First-principles data

r²SCAN+rVV10 run on Cu2ZnSiS4 (Pmn21) finished: energy required to separate the solid into free neutral atoms = 4.06 eV atom⁻¹